Calculated properties

- ZrPtS2Se2 [Pm], sheet, 4 layers: LDA computed minimum direct energy gap 0.219 eV
- zinc-blende cadmium monosulfide (1 1 0), t_film = 18.8 Å: PBE0@PBE computed minimum direct energy gap 2.859 eV; vs measured: bulk CdS (sphalerite, F-43m): band gap = 2.42 eV (298 K)
- CaSnF2I2 [P4mm], sheet, 1 layer: HSE06@PBE computed minimum direct energy gap 3.384 eV
- AlSb [F-43m], (110) surface, 4.4 Å film: LAK computed minimum direct energy gap 2.003 eV; vs measured: bulk AlSb (F-43m): smallest direct gap = 2.21 eV (298 K)
- rock-salt barium monoselenide (1 1 0), t_film = 9.3 Å: PBE computed minimum direct energy gap 2.046 eV; vs measured: bulk BaSe (NaCl type, Fm-3m): smallest direct gap = 3.66 eV (single crystal, 2 K, direct gap at X point)
- AlAs, (110) film, about 14 Å thick, with P for the outermost As: LDA computed minimum direct energy gap 1.302 eV
- Sc2InGaO6 [P-3m1]: HSE06 computed minimum direct energy gap 3.759 eV
- rock-salt magnesium monoxide (1 1 0), t_film = 13.5 Å: PBEsol+D3(BJ) computed minimum direct energy gap 2.088 eV; vs measured: bulk MgO (cubic, Fm-3m): band gap = 7.5 eV